Computed values

crystal; space group; system; method; result
KPtBr3; P2_1/c; -; r²SCAN+rVV10; "crystal density 5.18 g cm⁻³; energy above the lowest-energy combination of other phases 101 meV per atom; atomization energy per atom 3.23 eV per atom"
Ba2N; R-3m; no spin; r²SCAN; E_f -0.59 eV per atom
Cu2BeTe2; P-4m2; -; r²SCAN; V/N 20.4 Å³/atom
BaPd2; P6/mmm; non-spin-polarized; r²SCAN+rVV10; E_f -0.47 eV per atom
Ga2In2As3Sb deformed to −2% strain; -; -; GGA-PBEsol; formation energy relative to the binaries 48.9 meV per atom
spinel cadmium aluminum sulfide; Fd-3m; -; r²SCAN; E_f -1.14 eV per atom
ThIr; Cmcm; (111) surface; GGA-PBE; electron work function 3.40 eV
Li2CdCl4; Cmmm; -; evGW0; calculated energy band gap 7.02 eV
ScGa2; Imma; -; GGA-PBE; "crystal density 5.62 g cm⁻³; energy above the lowest-energy combination of other phases 3 meV per atom; atomization energy per atom 3.69 eV per atom; DOS at EF 0.59 per eV per atom"
GdBi2AuO6; P2/m; -; r²SCAN; "maximum local magnetic moment 6.90 μ_B; volume magnetization μ0M 0.00 T; energetic preference for ferromagnetism over the lowest-lying alternative ordering -1 meV per magnetic atom"
crystal of WS2 grown at anion share 0.6 and a temperature of 1100 °C, with tantalum doping of 10^19.47 per cm³; -; -; VASP (PBEsol); "log10 of the hole concentration in cm⁻³ 18.95; log10 of the solubility limit in cm⁻³ 20.97; solute supersaturation Δμ -1.01 eV"
H3CO–Si(NH)–NH–Si–OCH3 dimer under −1% strain; -; -; VASP (PBE, initial state); "ΔBE(O 1s) 0.25 eV; Si 2p CLS (right atom) 0.80 eV"